First-principles data

Formula, System, Theory, Remark, Energy of formation [eV]
Si2Se, "neutral Si monovacancy (next to 4 Si) in a sheet, 24-atom cell, Se-rich", BLYP, doubtful: it includes the strain energy of another functional's geometry, 1.51
Pt3TeS4Se, "neutral Te on the Se site in a sheet, 36-atom cell, from the pure elements", DFT-HSE06, -, 0.26